## amorphous oxide of In and Zn in the atomic ratio 1:1, O atom (of a hydroxyl; neighbours Zn at 2.08 Å (which has 4 O), Zn at 2.08 Å (4 O), Zn at 2.23 Å (4 O); H at 0.971 Å; 0.97 Å from the defect) at interstitial H (charge +1; as a hydroxyl; nearest metals Zn at 2.5 Å, Zn at 2.6 Å, Zn at 2.6 Å, Zn at 2.7 Å and Zn at 2.7 Å)
r2SCAN results
remark: not checked against measurements; a learned potential made the glass; the structure isn't a minimum in HSE06; includes a lasting rearrangement of the glass; without the cell's charged background, about 0.2 eV higher per unit of positive charge; with the core hole its sign may differ
initial-state contribution to the O 1s binding energy shift from the average over O atoms in the defect-free film: 1.28 eV
change in the atom's initial-state O 1s binding energy on introducing the defect: 1.63 eV

## amorphous oxide of In and Ga in the atomic ratio 1:1, O atom (bonded to 3 In and 1 Ga; 2.77 Å from the defect) at an O vacancy holding one H (charge +1; as H on metal; the missing O was bonded to 2 In and 2 Ga; nearest metals In at 2.2 Å, Ga at 2.4 Å, Ga at 2.4 Å, In at 2.8 Å and Ga at 3.4 Å)
r2SCAN results
remark: not checked against measurements; a learned potential made the glass; without the cell's charged background, about 0.2 eV higher per unit of positive charge; with the core hole its sign may differ
initial-state contribution to the O 1s binding energy shift from the average over O atoms in the defect-free film: -0.40 eV
change in the atom's initial-state O 1s binding energy on introducing the defect: -0.08 eV